{"compound": "Cu2O (dopant: Na, doping density: 10^15/cm³, growth: 780 °C at anion share 0.95)", "method": "VASP (PBEsol with hybrid band edges)", "log10 of the compensating charge concentration in cm⁻³": 18.91}
{"compound": "hexagonal Ba3Al5", "space_group": "P6_3/mmc", "method": "DFT (PBE)", "crystallographic density Dx [g/cm³]": 3.88, "formation energy ΔEcp relative to the most competing phases [meV/atom]": 5, "E_coh [eV atom⁻¹]": 3.10, "density of states at the Fermi energy [per eV per atom]": 0.49}
{"compound": "rhombohedral Sc2Po3", "space_group": "R-3m", "method": "r²SCAN+rVV10", "net magnetization [Bohr magnetons per atom]": 0.00}
{"compound": "Gd2CI2", "space_group": "P-3m1", "method": "r²SCAN+rVV10", "crystallographic density Dx [g/cm³]": 6.96, "formation energy ΔEcp relative to the most competing phases [meV/atom]": 50, "E_coh [eV atom⁻¹]": 4.97}
{"compound": "GaP grown cation layer first on Si7Ge strained by +2.49%, with Al–Si pairs incorporated", "method": "Our DFT code (r²SCAN)", "remark": "positive if it keeps its carrier in the second material", "valence-band discontinuity ΔEV [eV]": 1.17, "conduction-band discontinuity ΔEC [eV]": -0.145}
{"compound": "tetragonal Ti2CuCd(001) surface", "space_group": "P4/nmm", "method": "RPBE", "RPBE adsorption energy of H [eV]": 0.49, "CH3 adsorption energy (RPBE) [eV]": 1.21, "ΔE(*H) − ΔE(*CH3) (GGA-RPBE) [eV]": -0.72}
{"compound": "cubic Sr3Pb(221) surface", "space_group": "Pm-3m", "method": "DFT (PBE)", "E_vac − EF [eV]": 2.43}
{"compound": "In2ZrBr6", "space_group": "P4/mnc", "method": "vdW-DF-cx", "atomic volume [Å³ per atom]": 31.0}
{"compound": "trigonal BaSi2(11-20) surface", "method": "DFT (PBE)", "E_vac − EF [eV]": 3.01}
{"compound": "hexagonal Ni4As5", "space_group": "P-6m2", "method": "r2SCAN meta-GGA", "formation enthalpy [eV atom⁻¹]": -0.24}
{"compound": "monoclinic Tl2C2O5", "space_group": "C2/c", "method": "HSE06 hybrid DFT", "computed minimum direct band gap [eV]": 4.65}
{"compound": "tetragonal Li2BaSiTe4", "space_group": "I-42m", "method": "HSE06 hybrid DFT", "computed bandgap [eV]": 1.42}
{"compound": "AlIn3AsSb3", "method": "VASP (mBJ)", "log₁₀ Cn (direct Auger) [cm⁶/s]": -28.63, "log10 of the phononless hole Auger coefficient [cm⁶/s]": -29.05, "lowest X- or L-valley energy relative to the Γ conduction-band minimum [eV]": 0.0570}
{"compound": "Pt3In/Re/Os(0001) at +1.3% strain, 250 °C", "method": "RPBE", "lowest ΔE for place exchange with the second layer [eV]": 1.34, "energy of adsorption of CO on the surface [eV]": -0.745}
{"compound": "tetragonal Al2CO", "space_group": "I-42d", "method": "HSE06+D3", "formation enthalpy [eV atom⁻¹]": -1.33}
{"compound": "cubic Ni3ZnC", "space_group": "Pm-3m", "method": "DFT (PBEsol)", "formation enthalpy [eV atom⁻¹]": -0.09}
{"compound": "HfO2: monoclinic HfO2 with 1 Si and 2 H added, and 1 Hf and 1 O removed, in charge state −2, structure 1fc4bf", "method": "Our DFT code (PBEsol)", "energy relative to the initial configuration [eV]": -1.25}
{"compound": "4H polytype of SiC containing 10^18.25 Al dopant atoms/cm³ after 1300 °C growth in a 10^−1 bar hydrogen ambient with anion share 1 followed by annealing at 1200 °C", "method": "VASP (PBEsol with hybrid band edges)", "remark": "hydrogen from H2 or its compound with the anion, whichever gives it the lower chemical potential; in holes, at the solubility limit", "log10 of the doping limit in cm⁻³": 16.44}
{"compound": "orthorhombic Mg2ZnO3", "space_group": "Immm", "method": "GW (G₀W₀@r²SCAN)", "computed bandgap [eV]": 5.62}
{"compound": "GeO2, doped with 10^15 cm⁻³ Al, grown at 950 °C with anion share 1", "method": "Our DFT code (r²SCAN)", "remark": "an upper limit", "log10 of the compensating charge concentration in cm⁻³": 12}
{"compound": "TiN on 2.1 nm HfO2 and 0.5 nm SiO2, cap plane with 1 Ta, oxygen plane with 3 N, contact plane with 4 Hf", "method": "PBEsol rigid separation", "interfacial work of separation [J m⁻²]": 6.52}
{"compound": "hexagonal MgTiO2", "space_group": "P6_3/mmc", "method": "HSE06 hybrid DFT", "computed bandgap [eV]": 1.72}
{"compound": "cubic CaSiO3 perovskite", "space_group": "Pm-3m", "method": "r2SCAN meta-GGA", "formation enthalpy [eV atom⁻¹]": -3.08, "measured": "CaSiO3 (wollastonite, P-1): formation enthalpy = -1630 kJ/mol (298 K, derived from reaction equilibria, phase equilibrium experiments)"}
{"compound": "WSe2 (dopant: Nb, doping density: 10^20.55/cm³, growth: 900 °C at anion share 0.5)", "method": "VASP (PBEsol with hybrid band edges)", "log₁₀ of the valence-band hole concentration in cm⁻³": 20.55, "log10 concentration at the solubility limit (at./cm³)": 20.69, "dopant chemical potential relative to saturation [eV]": -0.0771}